{"compound": "B2 YAu", "space_group": "Pm-3m", "method": "PET-OMat (a learned potential that was trained on PBE), at its own relaxed structure and not DFT's", "E_f [eV atom⁻¹]": -0.89}
{"compound": "Ti₄AlN₃ MAX phase", "method": "GGA-PBEsol", "E_f [eV atom⁻¹]": -1.63}